Q: What does a mean-field microkinetic model on r2SCAN+rVV10//rev-vdW-DF2 (worse than guessing on published processes) give for Ru-on-Ru(0001) thermal ALD (Ru(PhEt)(chd) → N2O) (doses: 10 Pa for 2 s then 100 Pa for 10 s, with 5 s purges, PhEt: ethylbenzene, chd: 1,3-cyclohexadiene) (remark: this model missed its lab check; the model has no sink for the precursor's carbon, so any that stays limits growth; no sign that the precursor is stable)?
A: The maximum ALD window temperature in a 50–400 °C scan is 400 °C.